r2SCAN + spin-orbit coupling predicts that electrons in SrAgTeF (space group P4/nmm) has a thermopower at 900 K for a doping level of 1e+18 cm⁻³ of -473 μV/K, a thermopower at 900 K for a doping level of 1e+19 cm⁻³ of -279 μV/K and a thermopower at 900 K for a doping level of 1e+20 cm⁻³ of -116 μV/K.
r2SCAN + spin-orbit coupling gives holes in BaSr2Si3O9 (space group P-1) a thermopower at 900 K for a doping level of 1e+18 cm⁻³ of 732 μV/K, a thermopower at 900 K for a doping level of 1e+19 cm⁻³ of 533 μV/K, a thermopower at 900 K for a doping level of 1e+20 cm⁻³ of 334 μV/K and a thermopower at 900 K for a doping level of 1e+21 cm⁻³ of 121 μV/K.
HSE06 + spin-orbit coupling predicts that holes in ScCl3 (space group R-3) has a thermopower at 900 K for a doping level of 1e+18 cm⁻³ of 777 μV/K, a thermopower at 900 K for a doping level of 1e+19 cm⁻³ of 579 μV/K, a thermopower at 900 K for a doping level of 1e+20 cm⁻³ of 382 μV/K and a thermopower at 900 K for a doping level of 1e+21 cm⁻³ of 198 μV/K.
r2SCAN + spin-orbit coupling predicts that holes in rock-salt lead telluride (remark: The undoped crystal's own electrons and holes change the coefficient by 10 μV/K or more up to 10¹⁸ per cm³ at 300 K, up to 10¹⁹ at 600 K and up to 10²⁰ at 900 K, and the second set's often at heavier doping and lower temperature too. Those values hang on the gap, and on giving electrons and holes the same relaxation time. r2SCAN usually makes a gap too narrow. HSE06 gives these bands a gap of 0.19 eV) has a thermopower at 900 K for a doping level of 1e+18 cm⁻³ of 7 μV/K, a thermopower at 900 K for a doping level of 1e+19 cm⁻³ of 81 μV/K, a thermopower at 900 K for a doping level of 1e+20 cm⁻³ of 268 μV/K and a thermopower at 900 K for a doping level of 1e+21 cm⁻³ of 147 μV/K.
HSE06 + spin-orbit coupling predicts that electrons in ScInS2 (space group R-3m) has a thermopower at 900 K for a doping level of 1e+18 cm⁻³ of -350 μV/K, a thermopower at 900 K for a doping level of 1e+19 cm⁻³ of -486 μV/K, a thermopower at 900 K for a doping level of 1e+20 cm⁻³ of -297 μV/K and a thermopower at 900 K for a doping level of 1e+21 cm⁻³ of -124 μV/K.
HSE06 + spin-orbit coupling gives holes in K2AgNbS4 (space group Fddd) a thermopower at 900 K for a doping level of 1e+18 cm⁻³ of 754 μV/K, a thermopower at 900 K for a doping level of 1e+19 cm⁻³ of 556 μV/K, a thermopower at 900 K for a doping level of 1e+20 cm⁻³ of 359 μV/K and a thermopower at 900 K for a doping level of 1e+21 cm⁻³ of 174 μV/K.
HSE06 + spin-orbit coupling gives electrons in Mg(ClO3)2·2H2O (space group P21/c) a thermopower at 900 K for a doping level of 1e+18 cm⁻³ of -816 μV/K, a thermopower at 900 K for a doping level of 1e+19 cm⁻³ of -618 μV/K, a thermopower at 900 K for a doping level of 1e+20 cm⁻³ of -420 μV/K and a thermopower at 900 K for a doping level of 1e+21 cm⁻³ of -228 μV/K.
r2SCAN + spin-orbit coupling predicts that electrons in CaMg(AsO4)F (space group C2/c) has a thermopower at 900 K for a doping level of 1e+18 cm⁻³ of -547 μV/K, a thermopower at 900 K for a doping level of 1e+19 cm⁻³ of -350 μV/K and a thermopower at 900 K for a doping level of 1e+20 cm⁻³ of -167 μV/K.
r2SCAN + spin-orbit coupling gives holes in BaMgAs2 (space group Fmm2) (remark: The undoped crystal's own electrons and holes change the coefficient by 10 μV/K or more up to 10²⁰ per cm³ at 300 K, up to 10²¹ at 600 K and up to 10²¹ at 900 K, and the second set's often at heavier doping and lower temperature too. Those values, of which some even have their sign reversed, hang on the gap, and on giving electrons and holes the same relaxation time. r2SCAN usually makes a gap too narrow. HSE06 gives these bands a gap of 0.12 eV) a thermopower at 900 K for a doping level of 1e+18 cm⁻³ of -106 μV/K, a thermopower at 900 K for a doping level of 1e+19 cm⁻³ of -106 μV/K, a thermopower at 900 K for a doping level of 1e+20 cm⁻³ of -104 μV/K and a thermopower at 900 K for a doping level of 1e+21 cm⁻³ of 54 μV/K.
r2SCAN + spin-orbit coupling gives holes in Sm4O4Se3 (space group Amm2) a thermopower at 900 K for a doping level of 1e+18 cm⁻³ of 744 μV/K, a thermopower at 900 K for a doping level of 1e+19 cm⁻³ of 546 μV/K, a thermopower at 900 K for a doping level of 1e+20 cm⁻³ of 348 μV/K and a thermopower at 900 K for a doping level of 1e+21 cm⁻³ of 151 μV/K.
r2SCAN + spin-orbit coupling predicts that electrons in Ca2GaTaO6 (space group P21/c) has a thermopower at 900 K for a doping level of 1e+18 cm⁻³ of -805 μV/K, a thermopower at 900 K for a doping level of 1e+19 cm⁻³ of -606 μV/K, a thermopower at 900 K for a doping level of 1e+20 cm⁻³ of -409 μV/K and a thermopower at 900 K for a doping level of 1e+21 cm⁻³ of -216 μV/K.
r2SCAN + spin-orbit coupling gives holes in CaCd2P2 (space group P-3m1) a thermopower at 900 K for a doping level of 1e+18 cm⁻³ of 665 μV/K, a thermopower at 900 K for a doping level of 1e+19 cm⁻³ of 468 μV/K, a thermopower at 900 K for a doping level of 1e+20 cm⁻³ of 273 μV/K and a thermopower at 900 K for a doping level of 1e+21 cm⁻³ of 104 μV/K.
r2SCAN + spin-orbit coupling gives holes in CaYCuS3 (space group Cmcm) a thermopower at 900 K for a doping level of 1e+18 cm⁻³ of 747 μV/K, a thermopower at 900 K for a doping level of 1e+19 cm⁻³ of 550 μV/K, a thermopower at 900 K for a doping level of 1e+20 cm⁻³ of 353 μV/K and a thermopower at 900 K for a doping level of 1e+21 cm⁻³ of 168 μV/K.
HSE06 + spin-orbit coupling predicts that holes in BaNiC2 (space group Amm2) has a thermopower at 900 K for a doping level of 1e+18 cm⁻³ of 144 μV/K, a thermopower at 900 K for a doping level of 1e+19 cm⁻³ of 432 μV/K, a thermopower at 900 K for a doping level of 1e+20 cm⁻³ of 291 μV/K and a thermopower at 900 K for a doping level of 1e+21 cm⁻³ of 137 μV/K.
HSE06 + spin-orbit coupling gives electrons in ScAs3O9 (space group Cc) a thermopower at 900 K for a doping level of 1e+18 cm⁻³ of -574 μV/K, a thermopower at 900 K for a doping level of 1e+19 cm⁻³ of -377 μV/K, a thermopower at 900 K for a doping level of 1e+20 cm⁻³ of -189 μV/K and a thermopower at 900 K for a doping level of 1e+21 cm⁻³ of -43 μV/K.
r2SCAN + spin-orbit coupling predicts that electrons in β-hafnium nitride iodide (remark: The undoped crystal's own electrons and holes change the coefficient by 10 μV/K or more up to 10¹⁹ per cm³ at 900 K, and the second set's often at heavier doping and lower temperature too. Those values hang on the gap, and on giving electrons and holes the same relaxation time. r2SCAN usually makes a gap too narrow. HSE06 gives these bands a gap of 1.32 eV) has a thermopower at 900 K for a doping level of 1e+18 cm⁻³ of -244 μV/K, a thermopower at 900 K for a doping level of 1e+19 cm⁻³ of -475 μV/K, a thermopower at 900 K for a doping level of 1e+20 cm⁻³ of -289 μV/K and a thermopower at 900 K for a doping level of 1e+21 cm⁻³ of -97 μV/K.
HSE06 + spin-orbit coupling predicts that electrons in IrAl3 (space group P63/mmc) has a thermopower at 900 K for a doping level of 1e+18 cm⁻³ of -8 μV/K, a thermopower at 900 K for a doping level of 1e+19 cm⁻³ of -8 μV/K, a thermopower at 900 K for a doping level of 1e+20 cm⁻³ of -8 μV/K and a thermopower at 900 K for a doping level of 1e+21 cm⁻³ of -8 μV/K.
r2SCAN + spin-orbit coupling predicts that electrons in Ba2S3 (space group I41md) has a thermopower at 900 K for a doping level of 1e+18 cm⁻³ of -768 μV/K, a thermopower at 900 K for a doping level of 1e+19 cm⁻³ of -569 μV/K, a thermopower at 900 K for a doping level of 1e+20 cm⁻³ of -370 μV/K and a thermopower at 900 K for a doping level of 1e+21 cm⁻³ of -166 μV/K.
r2SCAN + spin-orbit coupling predicts that holes in rubidium tetraphenylborate (space group I-42m) (remark: The holes are so heavy that they may hop rather than move in bands, which the calculation assumes) has a thermopower at 900 K for a doping level of 1e+18 cm⁻³ of 820 μV/K, a thermopower at 900 K for a doping level of 1e+19 cm⁻³ of 622 μV/K, a thermopower at 900 K for a doping level of 1e+20 cm⁻³ of 423 μV/K and a thermopower at 900 K for a doping level of 1e+21 cm⁻³ of 219 μV/K.
r2SCAN + spin-orbit coupling gives holes in TaCoGe (space group Pnma) (remark: The undoped crystal's own electrons and holes change the coefficient by 10 μV/K or more up to 10²¹ per cm³ at 300 K, up to 10²¹ at 600 K and up to 10²¹ at 900 K, and the second set's often at heavier doping and lower temperature too. Those values, of which some even have their sign reversed, hang on the overlap, and on giving electrons and holes the same relaxation time. HSE06 gives these bands no gap) a thermopower at 900 K for a doping level of 1e+18 cm⁻³ of -13 μV/K, a thermopower at 900 K for a doping level of 1e+19 cm⁻³ of -13 μV/K, a thermopower at 900 K for a doping level of 1e+20 cm⁻³ of -11 μV/K and a thermopower at 900 K for a doping level of 1e+21 cm⁻³ of 9 μV/K.
r2SCAN + spin-orbit coupling predicts that holes in Zn5Se4S (space group P3m1) has a thermopower at 900 K for a doping level of 1e+18 cm⁻³ of 624 μV/K, a thermopower at 900 K for a doping level of 1e+19 cm⁻³ of 428 μV/K, a thermopower at 900 K for a doping level of 1e+20 cm⁻³ of 249 μV/K and a thermopower at 900 K for a doping level of 1e+21 cm⁻³ of 116 μV/K.
r2SCAN + spin-orbit coupling gives holes in MgBe2P2 (space group P-3m1) (remark: The undoped crystal's own electrons and holes change the coefficient by 10 μV/K or more up to 10¹⁸ per cm³ at 900 K, and the second set's often at heavier doping and lower temperature too. Those values hang on the gap, and on giving electrons and holes the same relaxation time. r2SCAN usually makes a gap too narrow. HSE06 gives these bands a gap of 1.26 eV) a thermopower at 900 K for a doping level of 1e+18 cm⁻³ of 628 μV/K, a thermopower at 900 K for a doping level of 1e+19 cm⁻³ of 457 μV/K, a thermopower at 900 K for a doping level of 1e+20 cm⁻³ of 264 μV/K and a thermopower at 900 K for a doping level of 1e+21 cm⁻³ of 108 μV/K.
HSE06 + spin-orbit coupling predicts that electrons in Nb2Ru3Ge2 (space group R3m) has a thermopower at 900 K for a doping level of 1e+18 cm⁻³ of -262 μV/K, a thermopower at 900 K for a doping level of 1e+19 cm⁻³ of -375 μV/K, a thermopower at 900 K for a doping level of 1e+20 cm⁻³ of -204 μV/K and a thermopower at 900 K for a doping level of 1e+21 cm⁻³ of -66 μV/K.
r2SCAN + spin-orbit coupling predicts that electrons in MgIn2Se2S2 (space group R-3m) has a thermopower at 900 K for a doping level of 1e+18 cm⁻³ of -419 μV/K, a thermopower at 900 K for a doping level of 1e+19 cm⁻³ of -229 μV/K and a thermopower at 900 K for a doping level of 1e+20 cm⁻³ of -83 μV/K.